formula, symmetry, system, theory, result
W3Ge2Si4, "C2/m, No. 12", "(100) slab, slab thickness = 17.9 Å", DFT-PBEsol, theoretical band gap 0.0 eV
3R-NbS2, R3m, "sheet, 4 layers", DFT-PBEsol, density of states within about 0.2 eV of the Fermi level 0.923 states/eV per atom